First-principles data

Crystal & System & Method & Remark & Result \\
\hline
clean W(110) surface & reaction Mo(NtBu)2(NMe2)2 → Mo(NtBu)2(NMe2)* + NMe2* (Mo(NtBu)2(NMe2)2 = bis(tert-butylimido)bis(dimethylamido)molybdenum) at a full inhibitor layer of (dimethylamino)trimethylsilane (bound by SiMe3(NMe2) → SiC5H14N* + ½ H2; 2.0 per nm²), in-plane cell area 1.48 nm² & r2SCAN+rVV10 & not checked against measurements; an unconfirmed saddle; the inhibitors move aside, over an unknown barrier & E$_{TS}$ − E(separated reactants) 1.94 eV; E$_{a}$ from the adsorbed state 2.64 eV; change in transition-state energy on inhibition, inhibited minus uninhibited, most favourable site on each surface 7.38 eV \\
NH$_{2}$(ads) → NH(ads) + H(ads) on Al-terminated RuAl(100) & - & rev-vdW-DF2 & - & length of the breaking N-H bond in the transition state 1.50 Å; abs(ν$_{imag}$) at the TS, rigid slab 1281 cm^-1; q$_{Bader}$(ads) at the TS -1.40 e; ZPE correction to E$_{a}$,fwd -0.22 eV \\
polar orthorhombic HfO$_{2}$ (space group 29) with cation-site Ca at 3.12% and compensating O vacancies on 1.56% of the O sublattice & -1% biaxial strain relative to the polar phase's (111) plane, lowest-energy orientation for this phase, one Hf$_{31}$CaO$_{63}$ SQS cell & HSE06 on r2SCAN+rVV10 geometries & not checked against measurements & relative energy with respect to the ferroelectric Pca2_1 film 0.0 meV per formula unit \\
Xe–La pair (neutral atoms, isolated) & lowest-lying state found, unrestricted orbitals & scalar-relativistic r2SCAN & spin-contaminated, so the true ground state's may differ & 2M_S at R = 0.7 Å 1; 2M_S at R = 1.3 Å 1; 2M_S at R = 2.4 Å 1; 2M_S at R = 2.6 Å 1; 2M_S at R = 2.8 Å 1 \\